Simulation summary

[r2SCAN] NiPdCoFe₃ (space group Cm, #8), (010) surface, 3.6 Å thick: net magnetic moment = 2.07 μB/atom
[r2SCAN] face-centered cubic Ni: net magnetic moment = 0.72 μB/atom; vs measured: saturation moment per atom = 0.61 μB (fcc, 0 K)